{"compound": "AsAu2Ba4P", "space_group": "P2/m, monoclinic", "system": "neutral As-site vacancy (V_As), simulation box of 32 atoms", "method": "AM05", "remark": "doubtful", "net spin moment of the cell [μB]": 0.000, "largest spin moment on one atom [μB]": 0.000}